Calculated properties

Calculations on C2/m Ni3Sn4(001) on P-4m2 InGaP2(001) [zincblende (100)] with r2SCAN+rVV10 yield a shortest interatomic distance across the interface of 2.32 Å and an interface dipole barrier of -0.0913 eV.